Formula & System & Method & Remark & Segregation energy relative to the equivalent site in bulk NiAl (negative if bound), most stable site [eV] \\
\hline
Ag-on-Al substitutional defect at a CsCl-type NiAl Σ5 (310)[001] symmetric tilt CSL boundary & with 1.29 solute atoms per square nanometre & DFT-PBEsol & not checked against measurements & -0.66 \\